First-principles data

Q: What does GGA-PBEsol give for ZrScP2 (Imma)?
A: The average DOS within approximately ±0.4 eV of the Fermi level is 0.345 states/eV per atom and the energy relative to the ordered R-3m structure is 0.555 meV per atom.

Q: What does TM give for Ti8C2N3 (C2/m) (+1.5% biaxial strain in the (001) plane)?
A: The average DOS within approximately ±0.4 eV of the Fermi level is 0.530 states/eV per atom.

Task: estimate the r²SCAN result for GaAl3Ag4Te8 (Cm) (-3% uniaxial strain along [001]).
Answer: average DOS within approximately ±0.4 eV of the Fermi level 0.070 states/eV per atom, E_strain 4.139 meV per atom and applied uniaxial stress (σ > 0 for tension) -1.411 GPa

Q: What does GGA-PBEsol give for TaHfCr2C2N2 (C2/m)?
A: The average DOS within approximately ±0.4 eV of the Fermi level is 0.431 states/eV per atom, the spin polarisation of the electronic states near the Fermi level is 17.70 % and the maximum site-projected spin moment is 1.982 Bohr magnetons.

Q: What does PBEsol+SOC give for manganese silicon nitride (R-3m) (remark: not the ground state)?
A: The average DOS within approximately ±0.4 eV of the Fermi level is 0.440 states/eV per atom, the maximum site-projected spin moment is 2.616 Bohr magnetons and the largest single-atom μ_orb (magnitude) is 0.014 Bohr magnetons.

Task: estimate the AM05 result for Al6PtCoRu4 (P4/mmm) (+1% biaxial strain in the (001) plane).
Answer: average DOS within approximately ±0.4 eV of the Fermi level 0.633 states/eV per atom

Q: What does GGA-PBEsol give for CuPbAsS4 (C2)?
A: The average DOS within approximately ±0.4 eV of the Fermi level is 0.354 states/eV per atom and the total energy minus that of the I-4 configuration in which 100% of pairs are unlike is 6.409 meV per atom.

Q: What does HSE give for TaCo8 (I4/mmm) (no spin)?
A: The average DOS within approximately ±0.4 eV of the Fermi level is 0.665 states/eV per atom.

Q: What does MS-B86bl give for Mn4V3Ti (Pmmm)?
A: The average DOS within approximately ±0.4 eV of the Fermi level is 0.486 states/eV per atom, the spin polarisation of the electronic states near the Fermi level is -23.58 % and the maximum site-projected spin moment is 0.386 Bohr magnetons.

Q: What does GGA-PBEsol give for AgLi5Y4La2 (I4/mmm)?
A: The average DOS within approximately ±0.4 eV of the Fermi level is 1.193 states/eV per atom.

Q: What does r²SCAN give for BiInSe2 (C2/m)?
A: The average DOS within approximately ±0.4 eV of the Fermi level is 0.056 states/eV per atom.

Q: What does r²SCAN give for Al2Cu6CoAg3 (Cm)?
A: The average DOS within approximately ±0.4 eV of the Fermi level is 0.314 states/eV per atom, the spin polarisation of the electronic states near the Fermi level is -8.18 % and the maximum site-projected spin moment is 1.982 Bohr magnetons.

Q: What does GGA-PBEsol give for Ni3Pt4CoSi4 (Pm)?
A: The average DOS within approximately ±0.4 eV of the Fermi level is 0.300 states/eV per atom.

Q: What does DFT-LDA give for VPdSi (Pnma)?
A: The average DOS within approximately ±0.4 eV of the Fermi level is 0.912 states/eV per atom, the spin polarisation of the electronic states near the Fermi level is 8.66 % and the maximum site-projected spin moment is 0.226 Bohr magnetons.

Q: What does GGA-PBEsol give for FeGa (Pm-3m)?
A: The average DOS within approximately ±0.4 eV of the Fermi level is 1.103 states/eV per atom, the spin polarisation of the electronic states near the Fermi level is -58.74 %, the GH is 90.70 GPa, the aggregate Young's modulus Y (VRH) is 236.2 GPa, the highest Gamma-point phonon wavenumber of the calculated cell is 265.4 cm-1 and the maximum site-projected spin moment is 0.714 Bohr magnetons.

Q: What does HSE give for LaCdSrBaTe4 (Imma) (Imma order with 100% unlike pairs)?
A: The average DOS within approximately ±0.4 eV of the Fermi level is 0.478 states/eV per atom.